Simulation summary

Task: estimate the HISS result for near-interface H interstitial in the m-HfO2(001)/a-SiO2 stack (host a-SiO2, depth from interface 2: 3.2 Å, bonded neighbors: 1 O at q = +1, 1 Si at q = -1) (remark: one site in one model; one charge is only metastable; its depth differs with its charge; the same calculation in HSE06 missed its lab check).
Answer: transition level above valence band of monoclinic HfO2 (+1/0) 6.62 eV

Q: What does scalar-relativistic r2SCAN give for the Ga + In system (two neutral atoms in free space) (most stable electronic state found, E = 0 for the dissociated atoms) (remark: not checked against measurements)?
A: The interaction energy (2.2 Å apart) is -0.748 eV and the interaction energy (2.4 Å apart) is -1.278 eV.

Q: What does DFT-r2SCAN give for a Ga dangling bond (backed by two As and one O) with Mg in place of the Ga near the interface of Al2O3 on Ga-terminated GaAs(001) (0.7 Å into the GaAs from interface 1, the upper cation-terminated (001) face of GaAs against Al2O3) (remark: one site in one model; shallow levels aren't counted; the defect moves or rebonds away from this site)?
A: The stable charge across the gap of GaAs is 0.00 e.

Q: What does DFT-r2SCAN give for an H atom (of a hydroxyl; nearest O at 0.970 and 2.25 Å; its O has Zn at 1.98 Å (which has 4 O), In at 2.13 Å (5 O)) at an O vacancy holding two H (charge +2; as one H on metal and a hydroxyl; the missing O was bonded to 1 Ga and 3 Zn; nearest metals Ga at 1.8 Å, Zn at 2.1 Å, Zn at 2.3 Å, Zn at 2.8 Å and Zn at 3.3 Å) in amorphous oxide with a metal composition of In:Ga:Zn = 1:3:6 (remark: such values missed their lab check, which had only other elements; a learned potential made the glass; the structure isn't a minimum in HSE06)?
A: The quadrupole coupling C_Q of ²H is 0.286 MHz and the field-gradient asymmetry η is 0.09.

Q: What does r2SCAN+rVV10 give for tetragonal (P42/nmc) Hf0.75Zr0.25O2 with Ga on 6.25% of the cation sites and compensating vacancies on 1.56% of the O sites (stress-free, one quasi-random Hf23Zr7Ga2O63 cell) (remark: the tetragonal cell is distorted, and is tetragonal only on average)?
A: The effective coordination number of O is 3.2 and the mean bond length of O is 2.115 Å.

Q: What does harmonic transition-state theory on r2SCAN+rVV10//rev-vdW-DF2 give for the reaction CH3F* → CH3* + F* on Ni-terminated δ-Ni2Si(100) (axes b < a < c) (remark: the same calculation in rev-vdW-DF2 missed its lab check on barriers)?
A: The log10 of the forward rate constant in s⁻¹ (200 °C) is 0.5, the log10 of the forward rate constant in s⁻¹ (300 °C) is 2.5, the log10 of the forward rate constant in s⁻¹ (400 °C) is 3.9, the log10 of the backward rate constant in s⁻¹ (300 °C, per site at unit coverages) is -9.2 and the log10 of the reaction probability per collision from the gas (300 °C) is -8.2.

Task: estimate the transition-state theory on r2SCAN+rVV10 result for the reaction [C4H9S]* + Ta(NMe2)5 → NMe2* + [C4H9S]Ta(NMe2)4 (Ta(NMe2)5 = pentakis(dimethylamido)tantalum) at a full inhibitor layer of butanethiol (bound by BuSH → C4H9S* + ½ H2; 5.7 per nm²), less one molecule per cell, on bare ruthenium(0001) (1.57 nm² supercell, gas pressure 10 Pa) (remark: not checked against measurements; a structure isn't fully relaxed; an inhibitor lifts off the surface, over an unknown barrier; from a constrained structure, not a true saddle; with estimated vibrations).
Answer: log10 of the prefactor of the reaction from the adsorbed state in s⁻¹ (250 °C) 9.0 and log10 of the rate constant of the reaction from the adsorbed state in s⁻¹ (250 °C) -51.2

Q: What does r2SCAN+rVV10 give for wurtzite GaN(0001) sandwiched between short-circuited Re(0001) electrodes (8 cation planes thick, hcp Re strained to fit the film, abrupt single-domain model, at the interface that the polarization points away from) (remark: not checked against measurements)?
A: The distance from the film's outermost cations to the electrode's first plane is 2.68 Å, the buckling of the electrode's first plane is 0.19 Å, the Bader charge of the nearer half of the electrode is 3.99 e/nm², the mean Bader charge of the film's outermost N is -1.54 e and the greatest height of the film's N beyond its outermost cations is 0.84 Å.